DFT results

| Crystal | Space group | Method | Minimum vertical QP gap in eigenvalue-only self-consistent GW with fixed W (evGW0) [eV] | observed |
|---|---|---|---|---|
| Ag2HgSnTe2S2 | No. 5 | evGW0 from r²SCAN | 0.57 | - |
| zinc-blende ZnSe | No. 216 | evGW0 from r²SCAN | 2.93 | band gap 2.6 eV (300 K) |
| AlGeO3 | No. 162 | evGW0 from r²SCAN | 6.55 | - |
| ZnAlAsSe | No. 160 | evGW0 from r²SCAN | 2.82 | - |
| barium pentatitanate | No. 14 | evGW0 from r²SCAN | 4.84 | - |
| SnBrCl | No. 62 | evGW0 from r²SCAN | 4.30 | - |
| ZnAlON | No. 29 | evGW0 from r²SCAN | 4.66 | - |
| Sr3Ga3Ge2TaO14 | No. 150 | evGW0 from r²SCAN | 6.53 | - |